According to r2SCAN+U+rVV10, FeO5Sr4 (Pmmm) has a net magnetic moment of 0.00 μB/atom.
According to r2SCAN+rVV10, Br6CuScTl2 (Fm-3m) has a net magnetic moment of 0.00 μB/atom.
At the r2SCANh level, Al2CuN4P (I-4) shows a net magnetic moment of 0.00 μB/atom.
At the r2SCAN meta-GGA level, C2Li2O4 (P-1) shows a net magnetic moment of 0.00 μB/atom.
According to r2SCAN+rVV10, F3OTa (I4/m) has a net magnetic moment of 0.00 μB/atom.
According to r2SCAN+rVV10, RbCuWS4 (I-4) has a net magnetic moment of 0.00 μB/atom.
At the r2SCAN meta-GGA level, Co8Fe5Mn3 (P4/mmm) shows a net magnetic moment of 2.32 μB/atom.
At the r2SCAN+rVV10 level, Cu2MnSnSe4 (I-4) shows a net magnetic moment of 0.00 μB/atom.